Calculated properties

We ran r²SCAN+rVV10 on Tl3Sm2TbS6 (space group C2/m) and found that its shortest Tb–S distance is 2.76 Å, its shortest Sm–S distance is 2.80 Å and its shortest Tl–S distance is 3.21 Å.

We ran r²SCAN+rVV10 on Bi2Rh (space group P-1) (remark: metallic, and in good metals electrons carry most of the heat) and found that its Wiedemann–Franz estimate of the electron thermal conductivity in r2SCAN at 300 K is 12 W/m·K, its Pugh's ratio B/G is 2.38, its longitudinal elastic wave velocity (vl) is 2.55 km s⁻¹, its transverse sound velocity is 1.33 km s⁻¹, its vm is 1.48 km s⁻¹, its Debye temperature θD is 150 K and its amorphous limit of the lattice thermal conductivity is 0.33 W/m·K.

When InCuSr (space group P2_1/m) is calculated with r2SCAN meta-GGA, the mean Bader atomic volume of strontium is 24.0 Å³, the mean Bader atomic volume of copper is 18.5 Å³ and the mean Bader atomic volume of indium is 37.7 Å³.

We ran r2SCAN meta-GGA on Mg5AgO6 (space group C2/m) and found that its ΔE to next VB (same spin) is 0.00 eV.

We ran r2SCAN meta-GGA on TiScC2 (space group P6_3/mmc) and found that its plasma frequency is 3.85 eV, its rms electron group velocity at EF is 4.49 ×10⁵ m/s, its ρ0λ product is 15.1 ×10⁻¹⁶ Ω m², its lowest plasma frequency ωp is 3.51 eV, its maximum plasma energy ħω_p is 4.46 eV and its electrical resistivity times electron mean free path (ρ·λ) for transport along the best axis is 11.3 ×10⁻¹⁶ Ω m².

We ran r2SCAN meta-GGA on V5B2Sb (space group I4/mcm) and found that its ΔHf is -0.51 eV per atom.

When C16H15BrCl3NO2 (space group P-1) is calculated with r²SCAN+rVV10, the magnitude of e²qQ/h at the Br site is 540 MHz and the maximum bromine nuclear quadrupole resonance (NQR) frequency is 270 MHz.

We ran r2SCAN meta-GGA on TaHf4N4 (space group I4/m) and found that its absorption cross section per unit volume of a small sphere in water from 400 to 700 nm is 17 μm²/μm³ and its absorption cross section per unit volume of a small sphere in water from 700 to 1350 nm is 3.7 μm²/μm³.